Relaxed structures from a DFT study of these cases:
- Mg in place of one Mo atom 1.2 Å below the Si-terminated hexagonal MoSi2(10-11) surface
- Mg in place of one Mo atom 1.7 Å below the Si-terminated hexagonal MoSi2(10-11) surface
- Mg in place of one Mo atom 2.4 Å below the Si-terminated hexagonal MoSi2(10-11) surface
- Mg in place of one Mo atom 4.6 Å below the Si-terminated hexagonal MoSi2(10-11) surface

They can include metastable forms, forms that only their symmetry keeps from distorting, and reference structures, such as a clean host or a free molecule. Many lattices were held, and may come from another functional. Learned potentials proposed many of the starting structures, and made any amorphous part.

A slab (1 Mg, 17 Mo and 40 Si atoms), relaxed in rev-vdW-DF2 with the first 18 atoms held:
58
Lattice="8.0505 0 0 -2.6412 8.8361 0 0 0 23.8" pbc="T T F"
Si 4.406 2.539 5.5
Si 6.859 3.272 5.518
Si 3.085 6.957 5.5
Si 5.538 7.69 5.518
Si 1.932 0.578 6.096
Si 0.611 4.996 6.096
Mo 4.406 0.114 6.648
Si 6.879 0.835 6.639
Mo 3.085 4.532 6.648
Si 5.559 5.253 6.639
Mo 0.622 2.592 7.217
Mo -0.699 7.01 7.217
Si 3.085 2.107 7.795
Mo 5.548 2.862 7.786
Si 1.764 6.525 7.795
Mo 4.228 7.28 7.786
Si 0.632 0.189 8.338
Si -0.689 4.607 8.338
Si 5.503 0.48 8.892
Si 1.745 4.174 8.873
Si 4.178 4.899 8.894
Si 0.432 8.59 8.869
Si 7.319 2.183 9.505
Si 5.989 6.602 9.495
Si 2.887 6.864 10.043
Mo 1.734 1.721 10.087
Si 4.203 2.439 10.055
Mo 0.405 6.135 10.06
Mo 5.982 4.209 10.609
Mo 4.671 8.631 10.598
Mo 4.19 0.043 11.178
Si 0.392 3.704 11.23
Mo 2.861 4.466 11.187
Si -0.92 8.129 11.199
Si 5.98 1.779 11.721
Si 4.653 6.209 11.743
Si -0.967 5.768 12.31
Si 0.363 1.302 12.422
Si 2.812 2.133 12.418
Si 1.497 6.497 12.369
Si 4.629 3.835 12.981
Si 3.263 8.231 12.991
Mo 7.053 3.283 13.414
Mo -2.297 7.758 13.357
Si 0.137 8.479 13.498
Si 1.501 4.004 13.552
Mo 4.567 1.384 14.07
Mo 3.316 5.822 14.059
Mo 0.117 6.034 14.505
Si 7.039 0.958 14.618
Si 5.765 5.331 14.836
Si 1.858 7.808 15.18
Si 3.475 3.542 15.25
Mg 1.786 1.477 15.588
Si 4.499 7.582 15.711
Si 5.888 2.987 15.774
Si 0.164 3.757 15.837
Si -1.199 7.682 15.871

A slab (1 Mg, 17 Mo and 40 Si atoms), relaxed in rev-vdW-DF2 with the first 18 atoms held:
58
Lattice="8.0505 0 0 -2.6412 8.8361 0 0 0 23.8" pbc="T T F"
Si 4.406 2.539 5.5
Si 6.859 3.272 5.518
Si 3.085 6.957 5.5
Si 5.538 7.69 5.518
Si 1.932 0.578 6.096
Si 0.611 4.996 6.096
Mo 4.406 0.114 6.648
Si 6.879 0.835 6.639
Mo 3.085 4.532 6.648
Si 5.559 5.253 6.639
Mo 0.622 2.592 7.217
Mo -0.699 7.01 7.217
Si 3.085 2.107 7.795
Mo 5.548 2.862 7.786
Si 1.764 6.525 7.795
Mo 4.228 7.28 7.786
Si 0.632 0.189 8.338
Si -0.689 4.607 8.338
Si 5.506 0.475 8.883
Si 1.751 4.171 8.876
Si 4.181 4.901 8.891
Si 0.428 8.591 8.872
Si 7.317 2.184 9.494
Si 5.985 6.597 9.501
Si 4.211 2.441 10.037
Si 2.884 6.861 10.041
Mo 1.736 1.717 10.081
Mo 0.408 6.142 10.072
Mo 5.983 4.208 10.606
Mo 4.661 8.627 10.647
Mo 4.196 0.038 11.185
Si 0.395 3.709 11.211
Mo 2.859 4.497 11.203
Si -0.926 8.115 11.204
Si 5.964 1.795 11.722
Si 4.673 6.202 11.732
Si 0.358 1.355 12.331
Si -0.945 5.769 12.332
Si 2.809 2.112 12.37
Si 1.584 6.44 12.39
Si 3.308 8.235 12.994
Si 4.545 3.857 13.066
Mo 7.046 3.332 13.398
Si 0.196 8.461 13.431
Si 1.504 4.088 13.528
Mo -2.288 7.708 13.468
Mo 4.622 1.405 14.001
Mo 1.441 1.655 14.548
Mo 0.207 6.076 14.53
Si 7.018 1.004 14.676
Si 5.925 5.383 14.808
Mg 3.261 5.956 14.884
Si 3.265 3.204 15.313
Si 1.62 8.139 15.403
Si 0.185 3.664 15.729
Si -0.897 8.128 15.719
Si 5.807 3.143 15.805
Si 4.896 8.09 16.155

A slab (1 Mg, 17 Mo and 40 Si atoms), relaxed in rev-vdW-DF2 with the first 18 atoms held:
58
Lattice="8.0505 0 0 -2.6412 8.8361 0 0 0 23.8" pbc="T T F"
Si 4.406 2.539 5.5
Si 6.859 3.272 5.518
Si 3.085 6.957 5.5
Si 5.538 7.69 5.518
Si 1.932 0.578 6.096
Si 0.611 4.996 6.096
Mo 4.406 0.114 6.648
Si 6.879 0.835 6.639
Mo 3.085 4.532 6.648
Si 5.559 5.253 6.639
Mo 0.622 2.592 7.217
Mo -0.699 7.01 7.217
Si 3.085 2.107 7.795
Mo 5.548 2.862 7.786
Si 1.764 6.525 7.795
Mo 4.228 7.28 7.786
Si 0.632 0.189 8.338
Si -0.689 4.607 8.338
Si 5.502 0.479 8.885
Si 1.749 4.17 8.878
Si 4.177 4.901 8.893
Si 0.429 8.591 8.872
Si 7.309 2.185 9.504
Si 5.977 6.595 9.509
Si 2.886 6.855 10.048
Mo 1.732 1.715 10.075
Si 4.208 2.439 10.05
Mo 0.411 6.141 10.068
Mo 5.974 4.207 10.597
Mo 4.65 8.633 10.631
Mo 4.194 0.037 11.185
Si 0.39 3.712 11.22
Mo 2.852 4.485 11.204
Si -0.924 8.115 11.191
Si 5.947 1.792 11.748
Si 4.648 6.189 11.763
Si 0.327 1.369 12.325
Si -0.963 5.765 12.32
Si 2.805 2.11 12.381
Si 1.585 6.424 12.418
Si 3.309 8.206 13.008
Si 4.491 3.897 13.16
Mo 7.022 3.35 13.382
Mo -2.276 7.733 13.405
Si 0.166 8.47 13.425
Si 1.503 4.097 13.549
Mo 4.644 1.375 14.027
Mo 1.41 1.663 14.527
Mo 0.158 6.079 14.532
Si 7.077 0.846 14.793
Si 5.793 5.488 14.834
Si 1.598 8.06 15.33
Si 3.29 3.076 15.408
Mg 2.909 5.644 15.585
Si 0.15 3.646 15.709
Si -1.057 8.169 15.728
Si 5.819 3.092 15.75
Si 4.765 7.545 15.991

A slab (1 Mg, 17 Mo and 40 Si atoms), relaxed in rev-vdW-DF2 with the first 18 atoms held:
58
Lattice="8.0505 0 0 -2.6412 8.8361 0 0 0 23.8" pbc="T T F"
Si 4.406 2.539 5.5
Si 6.859 3.272 5.518
Si 3.085 6.957 5.5
Si 5.538 7.69 5.518
Si 1.932 0.578 6.096
Si 0.611 4.996 6.096
Mo 4.406 0.114 6.648
Si 6.879 0.835 6.639
Mo 3.085 4.532 6.648
Si 5.559 5.253 6.639
Mo 0.622 2.592 7.217
Mo -0.699 7.01 7.217
Si 3.085 2.107 7.795
Mo 5.548 2.862 7.786
Si 1.764 6.525 7.795
Mo 4.228 7.28 7.786
Si 0.632 0.189 8.338
Si -0.689 4.607 8.338
Si 5.501 0.467 8.896
Si 1.747 4.176 8.869
Si 4.191 4.892 8.886
Si 0.429 8.591 8.871
Si 7.304 2.166 9.477
Si 5.99 6.619 9.51
Si 4.221 2.424 10.043
Si 2.899 6.866 10.039
Mo 1.731 1.716 10.081
Mo 0.405 6.134 10.069
Mo 4.668 8.632 10.634
Mo 5.964 4.218 10.656
Mo 4.206 0.03 11.184
Si 0.366 3.682 11.155
Mo 2.859 4.469 11.176
Si -0.902 8.134 11.233
Si 5.988 1.813 11.815
Si 4.667 6.194 11.752
Si 0.394 1.376 12.349
Si -0.947 5.777 12.33
Si 2.859 2.051 12.368
Si 1.524 6.513 12.37
Si 4.664 3.798 12.898
Si 3.326 8.235 12.994
Si 1.569 4.026 13.378
Mo -2.272 7.743 13.408
Si 0.217 8.497 13.556
Mo 4.72 1.378 13.996
Mo 3.397 5.748 14.063
Mg -0.954 3.337 14.162
Mo 1.518 1.647 14.546
Mo 0.188 6.036 14.543
Si 7.176 0.84 14.786
Si 5.773 5.659 14.894
Si 3.534 3.279 15.137
Si 1.959 7.701 15.227
Si 1.34 4.068 15.744
Si 4.469 7.472 15.847
Si -1.15 7.988 15.803
Si 5.576 0.526 16.622

A slab (1 Mg, 17 Mo and 40 Si atoms), relaxed in rev-vdW-DF2 with the first 18 atoms held:
58
Lattice="8.0505 0 0 -2.6412 8.8361 0 0 0 23.8" pbc="T T F"
Si 4.406 2.539 5.5
Si 6.859 3.272 5.518
Si 3.085 6.957 5.5
Si 5.538 7.69 5.518
Si 1.932 0.578 6.096
Si 0.611 4.996 6.096
Mo 4.406 0.114 6.648
Si 6.879 0.835 6.639
Mo 3.085 4.532 6.648
Si 5.559 5.253 6.639
Mo 0.622 2.592 7.217
Mo -0.699 7.01 7.217
Si 3.085 2.107 7.795
Mo 5.548 2.862 7.786
Si 1.764 6.525 7.795
Mo 4.228 7.28 7.786
Si 0.632 0.189 8.338
Si -0.689 4.607 8.338
Si 5.499 0.471 8.891
Si 1.747 4.181 8.856
Si 4.192 4.888 8.893
Si 0.428 8.591 8.868
Si 7.305 2.176 9.492
Si 5.985 6.612 9.514
Si 4.204 2.44 10.04
Si 2.896 6.862 10.045
Mo 1.726 1.711 10.078
Mo 0.402 6.139 10.065
Mo 4.655 8.626 10.626
Mo 5.98 4.211 10.696
Si 0.421 3.7 11.146
Mo 4.194 0.033 11.183
Mo 2.846 4.471 11.163
Si -0.91 8.138 11.219
Si 5.931 1.762 11.768
Si 4.657 6.19 11.77
Si 0.393 1.309 12.342
Si -0.94 5.845 12.329
Si 2.823 2.073 12.374
Si 1.529 6.516 12.386
Si 4.544 3.811 12.932
Si 3.321 8.272 13.022
Mo -2.276 7.744 13.402
Mg -0.948 3.367 13.476
Si 0.209 8.486 13.536
Si 1.59 4.092 13.562
Mo 4.686 1.414 14.039
Mo 3.374 5.803 14.029
Mo 1.474 1.662 14.547
Mo 0.175 6.049 14.539
Si 7.147 0.82 14.894
Si 5.781 5.54 15.078
Si 3.316 3.371 15.204
Si 1.989 7.741 15.181
Si 5.829 3.089 15.78
Si 0.287 3.641 15.777
Si 4.5 7.453 15.846
Si -1.123 8.022 15.754

A slab (1 Mg, 17 Mo and 40 Si atoms), relaxed in rev-vdW-DF2 with the first 18 atoms held:
58
Lattice="8.0505 0 0 -2.6412 8.8361 0 0 0 23.8" pbc="T T F"
Si 4.406 2.539 5.5
Si 6.859 3.272 5.518
Si 3.085 6.957 5.5
Si 5.538 7.69 5.518
Si 1.932 0.578 6.096
Si 0.611 4.996 6.096
Mo 4.406 0.114 6.648
Si 6.879 0.835 6.639
Mo 3.085 4.532 6.648
Si 5.559 5.253 6.639
Mo 0.622 2.592 7.217
Mo -0.699 7.01 7.217
Si 3.085 2.107 7.795
Mo 5.548 2.862 7.786
Si 1.764 6.525 7.795
Mo 4.228 7.28 7.786
Si 0.632 0.189 8.338
Si -0.689 4.607 8.338
Si 5.499 0.458 8.893
Si 1.72 4.142 8.859
Si 4.21 4.932 8.875
Si 0.426 8.604 8.865
Si 7.305 2.164 9.5
Si 6.019 6.612 9.503
Si 4.246 2.39 10.022
Si 2.888 6.883 10.02
Mo 1.755 1.765 10.083
Mo 0.408 6.105 10.122
Mo 5.935 4.193 10.646
Mo 4.675 8.63 10.626
Mo 4.173 0.039 11.194
Si 0.318 3.722 11.188
Mg 2.834 4.455 11.244
Si -0.916 8.114 11.254
Si 5.962 1.785 11.762
Si 4.667 6.214 11.79
Si 0.348 1.34 12.358
Si 2.778 2.027 12.433
Si -0.964 5.759 12.376
Si 1.452 6.573 12.441
Si 4.692 3.84 13.047
Si 3.297 8.24 13.023
Mo -0.951 3.324 13.396
Mo -2.311 7.747 13.418
Si 0.17 8.482 13.593
Si 1.473 4.052 13.679
Mo 4.644 1.385 14.045
Mo 3.334 5.794 14.013
Mo 1.44 1.642 14.59
Mo 0.137 6.084 14.6
Si 7.093 0.902 14.811
Si 5.785 5.381 14.861
Si 3.311 3.305 15.191
Si 1.976 7.788 15.199
Si 5.84 3.06 15.756
Si 0.141 3.63 15.802
Si 4.49 7.448 15.781
Si -1.191 8.021 15.798
